According to rev-vdW-DF2//r2SCAN+rVV10, (benzene)(1,3-cyclohexadiene)ruthenium adsorbed on amorphous MoO3 with 4.1 OH per nm² (a model of molybdenum's native oxide) (1.46 nm² cell) (remark: not checked against measurements; one patch of a glass that a learned potential made) has a molecular adsorption energy (negative if bound) of -1.46 eV.